First-principles data

Compound; Symmetry; Case; Functional; Result
Cu2Cd2Zn5GeS10; C2; neutral Cd vacancy, Cd-rich; r2SCAN+rVV10; defect formation energy 2.37 eV
triclinic Li₂GdHfNb₂₀O₃₂; P1, #1; -; HSE; computed least direct gap 0.90 eV
monoclinic ordered Rb₀.₅K₀.₅Ca₂Cl₅; C2/m, #12; -; r2SCAN+rVV10; net moment 0.00 μB/atom
rhombohedral (As₄S₆)(S₈)₃; R3, #146; -; HSE; computed band gap 3.44 eV
orthorhombic CrZr₃N₆ (110); Cmc2₁, #36; spin-paired calculation; r²SCAN; ionization energy 5.09 eV
Ni8Zn6SnGe; C2/m; -; r²SCAN; computed band gap 0.00 eV
rhombohedral Pd₈Zr₂₇N₂₄; R32, #155; -; r²SCAN; volume 13.0 Å³/atom
AgMg2InTe4; I-42m; -; r2SCAN+rVV10; volume 33.4 Å³/atom
trigonal Ba₃₅BeO₃₆; P3m1, #156; -; r2SCAN0; computed band gap 4.93 eV
monoclinic Ta₃W₅Mo₄; C2/m, #12; -; GGA-PBEsol; volume 16.0 Å³/atom
LiNi2Sb; Fm-3m; -; HSEsol; net moment 0.00 μB/atom
NiGaSi; R-3m; -; r²SCAN; "shear modulus 48 GPa; Young's modulus 129 GPa"
orthorhombic SrY₃Si₄; Pmmn, #59; -; r²SCAN; "density 4.20 g/cm³; energy above competing phases 24 meV/atom; cohesive energy 4.89 eV/atom; states at Fermi level 0.45 per eV per atom"
triclinic GdY₆ScSi₈O₂₈; P1, #1; -; r²SCAN; computed band gap 5.20 eV
rhombohedral Nb₃₉O₄₀; R3̄, #148; spin-paired calculation; r²SCAN; energy of formation -2.22 eV/atom
tetragonal GaSn₃; I4̄2d, #122; -; r2SCAN+rVV10; "density 6.94 g/cm³; cohesive energy 3.20 eV/atom; states at Fermi level 0.452 per eV per atom"